rev-vdW-DF2 with spin-orbit coupling predicts that a 4-layer stack of BN in Ab Bc Cb Ba stacking (stacking order: bottom → top, anions: uppercase) (remark: not checked against measurements) has a share of the conduction band minimum on layer 1 from the bottom of 9 %, a share of the conduction band minimum on layer 2 from the bottom of 33 %, a share of the conduction band minimum on layer 3 from the bottom of 41 % and a share of the conduction band minimum on layer 4 from the bottom of 17 %.

LAK on r2SCAN geometries gives an O atom (bonded to 1 In, 1 Ga and 1 Zn; 2.72 Å from the defect) at an O vacancy (charge +2; the missing O was bonded to 1 In and 2 Ga; nearest metals In at 2.5 Å, Ga at 2.6 Å, Ga at 2.8 Å, Zn at 3.3 Å and Zn at 3.3 Å) in low-density a-InGaZnO4 model with ρ = 4.75 g·cm⁻³ (remark: such values missed their lab check; a learned potential made the glass) a quadrupole coupling C_Q of ¹⁷O of 4.94 MHz.

r2SCAN+rVV10//rev-vdW-DF2 gives the reaction CH3N(CH3)CH2C(CH3)O* → CH3N(CH3)CH2C(CH2)O* + H* on Ni-terminated δ-Ni2Si(100) (axes b < a < c) (remark: the same calculation in rev-vdW-DF2 missed its lab check) an activation barrier from the adsorbed reactant of 0.36 eV and an energy of the transition state relative to the gas-phase reactant of -1.99 eV.

DFT-r2SCAN gives interstitial H in amorphous In-Zn oxide (In:Zn = 1:1) (162-atom sample no. 1) (remark: a learned potential made the glass; the activation energy is too high, to judge by measurements) a long-range migration barrier from the deepest site (charge +1) of 1.13 eV.

r2SCAN+rVV10//rev-vdW-DF2 predicts that Ni(CO)4 adsorbed on Al/Ni-terminated NiAl(110) precovered with 2.1 C2H5 per nm² (0.94 nm² cell) (remark: the same calculation in rev-vdW-DF2 missed its lab check on clean surfaces; an adsorbed state may be short-lived) has an adsorption energy (negative if bound) of -2.23 eV.

PBEsol on r2SCAN+rVV10 geometries gives a shorted capacitor of polar (Pca21) ZrO2 (001) between W(110) electrodes (8 cation planes thick, bcc W strained to fit the film, abrupt single-domain model, polarization counted from cubic fluorite) (remark: the same calculation in r2SCAN+rVV10 missed its lab check; includes any change in the interface's bonding) a change in the electron barrier on polarization switching (pointing away from the electrode minus toward it) of -0.11 eV.

HSE06 on r2SCAN geometries gives an O atom (bonded to 4 Zn; 3.00 Å from the defect) (the lower in coupling of 2 such) at interstitial H (charge -1; as a hydroxyl; nearest metals Zn at 2.3 Å, Zn at 2.3 Å, In at 2.5 Å, Zn at 2.6 Å and Zn at 2.6 Å) in amorphous In-Zn-O with In:Zn = 1:5 (remark: such values missed their lab check; a learned potential made the glass; it may ionize in a larger cell; metals trap two of the electrons, and in HSE06 such forms are almost never as stable as charge +1; includes a lasting rearrangement of the glass) a quadrupole coupling C_Q of ¹⁷O of -0.60 MHz.

LAK on r2SCAN geometries gives an In atom (neighbours O at 2.03, 2.12, 2.19 and 2.20 Å; nearest metal Ga at 3.16 Å; 3.3 Å from the defect) with the most spin in its sphere at an O vacancy holding one H (charge 0; as H on metal; the missing O was bonded to 1 In and 2 Ga; nearest metals Ga at 1.9 Å, In at 2.1 Å, Ga at 2.6 Å, Zn at 2.7 Å and In at 3.3 Å) in amorphous In-Ga-Zn oxide (In:Ga:Zn = 1:2:1) (remark: a learned potential made the glass; this form is never the stable one in HSE06) a net s spin on the atom (in its PAW sphere) of 0.076 electrons, a net p spin on the atom (in its PAW sphere) of 0.088 electrons and a net d spin on the atom (in its PAW sphere) of 0.007 electrons.

scalar-relativistic r2SCAN predicts that a neutral Rh atom interacting with a neutral Cd atom in vacuum (lowest-energy electronic state found) has an energy of the next electron configuration found above the lowest (2.4 Å apart) of 0.21 eV.

optB88-vdW//rev-vdW-DF2 gives decomposition of adsorbed CH2CNCH2 to adsorbed CH2N and adsorbed CH2C on Al-terminated θ-CuAl2(001) (remark: the same calculation in rev-vdW-DF2 missed its lab check; the surface itself rearranges; the barrier may be too low, as DFT didn't follow the whole path) an activation barrier from the adsorbed reactant of 1.29 eV.

r2SCAN+rVV10//rev-vdW-DF2 predicts that Si2H6 adsorbed on Mo(110) precovered with 10.7 O per nm² (1.12 nm² cell) (remark: the same calculation in rev-vdW-DF2 missed its lab check on clean surfaces; the layer rearranges into a higher form than its reference, and a lower one may exist; an adsorbate has partly split; an adsorbed state may be short-lived; it may split as it lands; the layer has a lower arrangement that the search missed) has an adsorption energy (negative if bound) of -1.32 eV.

scalar-relativistic r2SCAN gives a neutral C atom interacting with a neutral Cl atom in vacuum (collision: head-on, energy: CM frame, electronic state: lowest found) (remark: not checked against measurements) a distance of closest approach (at 1 eV) of 1.230 Å, a distance of closest approach (at 3 eV) of 1.185 Å, a distance of closest approach (at 10 eV) of 1.083 Å, a distance of closest approach (at 30 eV) of 0.936 Å, a distance of closest approach (at 100 eV) of 0.727 Å and a distance of closest approach (at 300 eV) of 0.4946 Å.

PBEsol on r2SCAN geometries predicts that amorphous W4N with one added Na atom (relaxed from the largest voids, site-averaged) (remark: not checked against measurements; a learned potential made the glass; the glass settled further at some sites) has a solution energy (against bulk Na) of 2.69 eV.

transition-state theory on PBEsol with r2SCAN+rVV10's prefactor gives a single Ru adatom at a close-packed step on the W(110) surface (remark: the same calculation in r2SCAN+rVV10 missed its lab check on barriers; the prefactor is assumed, and may be tenfold off) a rate per path of descending the step by exchange (25 °C) of 6.1e-14 s⁻¹, a rate per path of descending the step by exchange (100 °C) of 8.1e-09 s⁻¹, a rate per path of descending the step by exchange (250 °C) of 0.0056 s⁻¹ and a rate per path of descending the step by exchange (400 °C) of 9.8 s⁻¹.

DD-r2SCAN + one-dimensional multiphonon theory with HSE06 coupling predicts that the point defect Va_C in 4H-silicon carbide (P63mc, No. 186) (at the k site of C, total magnetic moment 0 μ_B for q = +2 and 1 μ_B for q = +1) (remark: the carrier changes its orbital on the way; from an extrapolated curve; other routes probably dominate; such values missed their lab check badly, and real capture can be far faster) has a direct multiphonon capture cross-section at 300 K (electron capture at charge +2) of 6.9e-20 cm².

DFT-r2SCAN predicts that O_i in a-In-Ga-O (In:Ga = 1:1) (at a site where it rests at charge 0 as a peroxide ion, with O bonded to Ga at 1.92 Å, Ga at 2.08 Å, In at 2.56 Å, and O bonded to Ga at 2.07 Å, In at 2.12 Å) (remark: a learned potential made the glass; not checked against measurements, and a related check on crystals missed; a single hole may be bound too weakly; one site in one model) has an effective correlation energy U of -0.06 eV.